Compound, Space group, Case, Functional, Remark, Result
ZrSiO4, I41/amd, "F on O's site, charge 0, spin 1/2, about Cs symmetry", PBEsol on HSE06 geometries, this charge is never the stable one, total spin population on the F atoms 0.05 electrons; total spin population on the O atoms 0.19 electrons; total spin population on the Si atoms 0.02 electrons; total spin population on the Zr atoms 0.74 electrons
monoclinic HfO2, P21/c, "Ca on Hf's site next to interstitial F, net spin 1 μB at charge -2 and 0 μB at charge -3, in a metastable form at charge -3", HISS, one charge is never the lowest (negative U); the host also self-traps holes; such values missed their lab check, classical (Franck-Condon) emission energy for radiative hole capture at charge -3 1.22 eV; Franck-Condon photoionization energy for hole release from charge -2 4.78 eV
α-cristobalite SiO₂(101) with a single-silanol density of 4.9 nm⁻², -, "reaction O-WCl5* + H2O → O-WCl4(OH)* + HCl (co-reactant's ligand exchange; following O-H* + WCl6 → O-WCl5* + HCl; the grafted W is bonded to one O of the surface), in-plane supercell area of 1.63 nm²", HSE06-D3(BJ)//r2SCAN+rVV10 with a ωB97M-V cluster correction, not checked against measurements, "reactant adsorption energy (negative if bound) -0.77 eV; E_rxn (non-interacting reactants to non-interacting products) -0.24 eV; energy of reaction with all products still adsorbed, relative to the isolated reactants -0.50 eV; desorption energy of the gas-phase product 0.25 eV"
adsorbate-free TiN(100), -, "reaction CoCp(CO)2 → Co(C5H5)(CO)* + CO* (dissociative adsorption), A = 1.16 nm² per surface cell", rev-vdW-DF2//r2SCAN+rVV10, r2SCAN+rVV10 missed its lab check on barriers; its electronic state is in doubt, "activation barrier relative to the adsorbed state 0.26 eV; ΔE‡_overall, largest rise from any state to a subsequent one 0.26 eV"
an extra N atom in amorphous TiN, -, "in one cell, at the most stable site, with nearby atoms Ti 1.97, Ti 2.01, Ti 2.06, Ti 2.18, Ti 2.37 Å away, without zero-point energy", r²SCAN, "not checked against measurements; a most stable site has a host atom moved to another place, and a lower one may have been missed; a learned potential made the glass", energy change per atom on dissolving from N₂ gas into the most stable site -2.42 eV
bare (10-10) surface of GaN, -, "ordered monolayer of the carboxylic acid C11H5F17O2 (R-COOH → RCOO* + H*, R = 1H,1H,2H,2H-perfluorodecyl, H* on a surface anion), coverage 3.04 molecules nm⁻², 1 per surface cell", rev-vdW-DF2, this kind of calculation missed its lab check; such tilts were far too large, chain tilt angle from the surface normal 43 degrees
amorphous In-Zn oxide (In:Zn = 1:1), -, "O atom (neighbours Zn at 1.99 Å (which has 4 O), In at 2.13 Å (5 O), In at 2.14 Å (5 O), In at 2.15 Å (5 O); 2.81 Å from the defect) at an O vacancy (charge +2; the missing O was bonded to 3 In and 1 Zn; nearest metals In at 2.0 Å, Zn at 2.2 Å, In at 2.4 Å, In at 2.5 Å and In at 3.5 Å), 1 eV broadening, energy scale calibrated to ZnO's measured peak", LAK with a full core hole on r2SCAN geometries, such values missed their lab check; a learned potential made the glass, leading-edge position of the O K-edge XAS at σ_abs = 0.25 Mb 532.11 eV; O K-edge XAS centroid (528–548 eV) 538.13 eV; O K-edge XAS peak position (1st of 2 peaks) 533.4 eV; O K-edge photoabsorption peak location (no. 2 of 2) 535.5 eV
HF₂⁻-induced Si–Si cleavage of SiF₃-SiH₂F in water (cluster model for Si), -, "1 M etchant, 3 more waters treated explicitly, associative channel", B3LYP-D4/C-PCM, this method missed its lab check, free-energy increase ΔG at 25 °C between the two states identified by ωB97M-V as setting the barrier 71.9 kJ mol⁻¹
"In-Ga-Zn oxide (amorphous, 2:3:1 metal atomic ratio)", -, "O atom (bonded to 4 In; 2.50 Å from the defect) at an O vacancy with one H 6.0 Å away (charge -1; as H on metal; the missing O was bonded to 1 In and 2 Ga; the metals nearest to the vacant site are In at 2.0 Å, Zn at 2.3 Å, Ga at 2.5 Å, Ga at 3.0 Å and In at 3.1 Å)", r²SCAN, "such values missed their lab check; a learned potential made the glass; it may ionize in a larger cell; metals trap two of the electrons, and in HSE06 such forms are almost never as stable as charge +1", C_Q (e²qQ/h) of ¹⁷O 2.13 MHz; η (EFG) 0.66
"O atom transfer from adsorbed CH₂C(O)CHCC to the Al-terminated NiAl(100) surface, leaving CH₂CCHCC*", -, -, harmonic transition-state theory on RPBE//rev-vdW-DF2, no saddle was found on the path, "log10 of the rate constant of the forward reaction in s⁻¹ at 200 °C 6.2; log10 of the rate constant of the forward reaction in s⁻¹ at 300 °C 7.5; log10 of the rate constant of the forward reaction in s⁻¹ at 400 °C 8.5; log₁₀(k_−1/s⁻¹), reverse step, per site with θ = 1 for each reacting adsorbate, T = 300 °C 4.6"
"Ru(0001) + 1/4 ML O (hcp hollows, 2×2)", -, "band of the C-H stretch of CH2 bonded to C and Ru (the lower in wavenumber of 2 such; one mode per cell) at the reacting site after the step Pt(MeCp)Me3 → C9H15Pt* + H* (Pt(MeCp)Me3 dissociates at a C-H bond of the ring's methyl), in-plane cell area of 1.0 nm²", GGA-PBEsol, such values missed their lab check in r2SCAN+rVV10; the product may have lower forms, harm. freq. 2868 1/cm
hydroxylated rutile SnO₂(110) with terminal OH at 4.7 nm⁻² and bridging OH at 4.7 nm⁻², -, "reaction O-H* + Hf(NMe2)4 → O-Hf(NMe2)3* + HNMe2 (first ligand exchange), A = 1.29 nm² per surface cell", r2SCAN+rVV10, not checked against measurements; sensitive to the slab's thickness, "E(adsorbed products) − E(separated reactants), before desorption -2.20 eV"
the reaction AlI3* → AlI2* + I* on Al-terminated Al3Ti(110) precovered with 3.6 CH3CH(CH3)O per nm², -, 1.4 nm² cell, optB88-vdW//rev-vdW-DF2, "the same calculation in rev-vdW-DF2 missed its lab check on clean surfaces' barriers; the layer rearranges into a higher form than its reference, and a lower one may exist; an adsorbed state may be short-lived; it may split as it lands; the saddle has no imaginary mode on a rigid slab", Ea from the adsorbed reactant 0.06 eV
gaseous HOCH2CH2OH, -, name: ethylene glycol, binary-encounter-Bethe (BEB) theory on G0W0 levels//ωB97X-D3(BJ), this method missed its lab check, peak total electron-impact ionisation cross-section 9.43 Å²
Co/Si-terminated CoSi₂(110) with one Co atom 1.9 Å below the surface replaced by Ti, -, Ti displaced from the lattice site after relaxation, rev-vdW-DF2, "metastable, as the impurity lies lower away from the site", h_Ti above the clean-surface top atomic plane -0.88 angstrom; shift of Ti from its lattice site 1.05 angstrom; distance from the titanium atom to its nearest silicon neighbor 2.60 angstrom; Bader charge on Ti 1.14 e; max. host atom displacement 1.11 angstrom
bare (10-10) surface of AlN, -, "ordered monolayer of the thiol C6H6S (R-SH → RS* + H*, R = phenyl, H* on a surface anion), coverage 4.32 molecules nm⁻², 2 per surface cell", r2SCAN+rVV10 on rev-vdW-DF2 geometries, not checked against measurements, monolayer formation energy per molecule from the uncoated substrate and the vapor (negative values favorable) -3.39 eV
sapphire (Al₂O₃), -, "Y_Al-La_Al pair, charge +1, spin 1/2, about C1 symmetry, nucleus: Y with 10 O at 2.02 to 3.06 Å, part of the defect, 2.51 Å from the atom with the most spin", HSE, -, atomic spin population (Voronoi partitioning) -0.007 electrons; s-projected spin magnetization within the atom's PAW sphere -0.002 electrons; p contribution to the site's PAW-sphere spin magnetisation -0.003 electrons; d contribution to the site's PAW-sphere spin magnetisation -0.010 electrons; f component of the site's PAW-sphere spin magnetisation 0.001 electrons
zero-bias junction of FE ZrO₂(001) (Pca2_1) with Ti-terminated TiN(111) on both sides, -, "8 cation planes thick, rock-salt TiN strained to fit the film, abrupt single-domain model, polarization counted from cubic fluorite, with 1/2 O removed and 1/2 N added for each outermost cation at its top interface, polarized toward the top interface", r2SCAN+rVV10, "the same calculation in HSE06 missed its lab check; a band edge is near the Fermi level in r2SCAN+rVV10, so carriers may spill into the film; electrons in the film probably pin an interface's barrier", electron barrier height for polarization directed away from the interface 0.85 eV; electron Schottky barrier height with polarization pointing toward the interface 0.19 eV; hole Schottky barrier height with polarization pointing away from the interface 3.58 eV; hole barrier Φh at the interface with positive bound polarization charge 4.24 eV
P21/c Hf₀.₅Zr₀.₅O₂, -, "-3% biaxial strain relative to the polar phase's (101) plane, lowest-energy orientation for this phase, one Hf₁₆Zr₁₆O₆₄ SQS cell", DFT-LDA, not checked against measurements; the monoclinic phase is strongly distorted, energy referenced to the polar Pca21 film 2.9 meV per formula unit
(chd)Ir* + O* -> (cyclo[CH₂CHCHCHCHCH])Ir* + OH* on iridium(100), -, "chd: 1,3-cyclohexadiene", r2SCAN+rVV10//rev-vdW-DF2, this method puts whole depositions too far uphill, reaction energy with each species adsorbed separately -0.54 eV
bare W(110), -, "C atom (bonded to 3 H and S) of intact adsorbed MeSO3H, coverage 0.88 per nm²", r2SCAN ΔSCF on r2SCAN+rVV10 geometries, "not checked against measurements; at best metastable, as a reacted form is lower", "core-level C 1s binding-energy shift (relative to C bonded to 3 H and S in gaseous MeSO3H, after adding the adsorbate-free surface's work function) -1.36 eV; initial-state part of the C 1s shift (relative to C bonded to 3 H and S in gaseous MeSO3H, after adding the adsorbate-free surface's work function) 0.79 eV; final-state (screening) part of the C 1s shift (relative to C bonded to 3 H and S in gaseous MeSO3H, after adding the adsorbate-free surface's work function) -2.15 eV"
OsSi (osmium silicide), Pm-3m, "free-standing (110) nanofilm (thickness 1.87 nm), number of atomic layers: 9, T: 300 K, transport axis: [1-10]", PBEsol + non-self-consistent spin-orbit coupling on rescaled r2SCAN geometries, not checked against measurements, ballistic conductance per unit width G/W 9.45 G₀/nm; area-normalized ballistic conductance 0.392 ×10¹⁵ S/m²; (G_bal/A)/(G_bal/A)_bulk 1.14; σ/σ_bulk in the constant relaxation time approximation with τ = τ_bulk 0.601
hydrogenated amorphous silicon carbonitride (SiCN:H) with 21% H (modelled as Si46N32C26H28), -, "reaction Si-N + H2 → Si-H + H-N of one molecule with one Si-N bond, at one 1.74 Å bond picked as typical, with the attacked Si bonded to 2 N and 2 C, and the leaving N to 3 Si at angles of 90° and 129° to the bond, in the product", r2SCAN+rVV10, the glass is a bond-switching model; other bonds change too; the attacked bond doesn't fully break, q_Bader(attacked Si) 2.93 e; q_Bader(leaving N) -2.04 e; Bader charge of the molecule-derived attacking H -0.76 e; QTAIM charge of the transferred H atom 0.43 e
H diffusion along the coincidence interface of Ru(0001) with TiN(001), -, "matched at 16:11 surface cells, rotated by 4.3°, TiN strained by 3.1% and -0.2%", GGA-PBEsol, the same calculation in r2SCAN missed its lab check; an idealized interface, interstitial H migration energy along [2-1-10] 0.52 eV; interstitial H migration energy along [01-10] 0.52 eV
bare β-Si₃N₄ (0001) surface, -, "C atom (in C8H12Pt; bonded to H and 2 C, and to Si of the surface) of reacted Pt(MeCp)Me3 (split into C9H15Pt (on N and Si) and H (on N)), surface concentration Γ = 0.67 nm⁻²", PBEsol ΔSCF on r2SCAN+rVV10 geometries, "not checked against measurements; the surface is metastable, as it has a lower form; other products may be lower", "core-level C 1s binding-energy shift (relative to C bonded to H, 2 C and Pt in gaseous Pt(MeCp)Me3, a mean over 2 such atoms) -0.35 eV"
4H-SiC, P63mc, "Sc on Si's site next to interstitial F, 4H polytype, charge -1, spin 1/2, on the quasi-cubic site of Si, about C1 symmetry, nucleus: Si with 1 F at 1.88 Å and 4 C at 1.89 to 1.97 Å, 1.92 Å from the atom with the most spin", PBEsol on HSE06 geometries, this charge is never the stable one; the isotropic part lacks core polarization, ²⁹Si Fermi contact term 17.6 MHz; ²⁹Si dipolar hyperfine coupling T (A∥ = a_iso + 2T) -0.40 MHz
orthorhombic Hf0.5Zr0.5O2 between TiN(111) electrodes with 5.6 more O per nm², -, Ti atom (bonded to 4 N at 2.08 to 2.12 Å and 2 O at 2.17 to 2.41 Å; bonded to the added N; in the electrode's outer plane that the polarization points away from) at N on O's site (1.3 Å outside the electrode's outer plane that the polarization points away from) in a stack, PBEsol ΔSCF on r2SCAN geometries, atoms' shifts narrowly missed their lab check; one small model of the interface; the oxide has a head-to-head domain wall, Ti 2p chemical shift relative to the same atom in the absence of the defect 0.00 eV; ΔEB^initial(Ti 2p) vs. the same atom without the defect -0.05 eV; final-state term of ΔEB(Ti 2p) relative to the same atom in the defect-free model 0.05 eV
monoclinic ZrO₂, P2₁/c, "Fᵢ-Ti_Zr pair, charge -2, spin 1/2, about C1 symmetry, nucleus: O with 1 Ti at 1.97 Å and 2 Zr at 2.06 to 2.10 Å, 1.97 Å from the atom with the most spin", DD-PBE0 on HSE06 geometries, -, isotropic hyperfine interaction with the oxygen-17 nucleus 3.51 MHz; ¹⁷O dipolar hyperfine coupling T (A∥ = a_iso + 2T) -0.44 MHz; e²qQ/h for ¹⁷O -1.14 MHz; atomic spin population (Voronoi partitioning) -0.003 electrons
IrSi, Pnma, "Y migration by the vacancy mechanism, on Ir's site, paired with a vacancy of Ir, axes b < a < c", RPBE on r2SCAN geometries, "the same calculation in r2SCAN missed its lab check; the whole cell distorts, so it may depend on the cell's size; an upper bound", extrinsic diffusion activation energy (fixed vacancy concentration) 1.56 eV
protonolysis reaction RuF₅(g) + HBr(g) → RuBrF₄(g) + HF(g), -, -, transition-state theory with Eckart tunneling on PW6B95-D3(BJ)//ωB97X-D3(BJ), "the same calculation in ωB97M-V missed its lab check on rates; in ωB97M-V at 300 °C it's limited by collisions, so only an upper bound; overstated, as the saddle lies below the reactants", "log10 rate constant (cm3 molecule-1 s-1, 100 °C, high-P limit) -9.5; log10 rate constant (cm3 molecule-1 s-1, 200 °C, high-P limit) -9.5; log10 rate constant (cm3 molecule-1 s-1, 300 °C, high-P limit) -9.5; log10 rate constant (cm3 molecule-1 s-1, 400 °C, high-P limit) -9.6"
CHCHC adsorbed on the Si-terminated Mo₅Si₃(110) surface, -, -, rev-vdW-DF2, -, nearest surface Si distance from adsorbate C 1.87 angstrom; nearest surface Mo distance from adsorbate C 2.10 angstrom; C–C bond length in the adsorbate 1.42 angstrom; intramolecular C–H bond length of the adsorbed species 1.10 angstrom
a parallel bilayer of GaS in AbbA BccB stacking, -, "under a vertical pressure of 4 GPa, sites lettered from the bottom, anions in capitals", rev-vdW-DF2, not checked against measurements, valence band edge referenced to the upper vacuum level -5.909 eV; E_CBM − E_vac (top side) -4.118 eV